DFT results

[HSE06] Co12NiPd3 (space group P-6m2) (remark: doubtful: the cells may be in different spin or electronic states, so their differences needn't come from the stated change): density of states N(E) averaged over approximately E_F ± 0.4 eV = 0.396 states/eV per atom, spin polarization ratio near the Fermi energy = -43.39 %, maximum site-projected spin moment = 2.035 Bohr magnetons
[r2SCAN] Ti2Te3(100) (space group C2/m), 6.0 Å film: surface formation energy = 0.10 J/m²